DFT results

[r²SCAN molecular dynamics] initially bare Si(100), with buckled dimers (p(2×2)), after adding 13.5 F per nm², one impact of a neutral 15 eV Ar atom, incident along the normal, aimed at a point 0.1 Å from the highest atom, which is F, on a line that passes 0.10 Å from F 1.0 Å above the top and 1.01 Å from Si 0.2 Å below the top, slab at 0 K, depths below the host's highest atom, negative above it (remark: the total energy wasn't well conserved; one trajectory, not a mean): substrate kinetic energy Ek at 1.3 fs = 0.00 eV, substrate kinetic energy Ek at 8.9 fs = 0.00 eV, substrate kinetic energy Ek at 16.7 fs = 0.12 eV, substrate kinetic energy Ek at 23.9 fs = 2.92 eV, substrate kinetic energy Ek at 27.8 fs = 6.81 eV, substrate kinetic energy Ek at 55.4 fs = 9.66 eV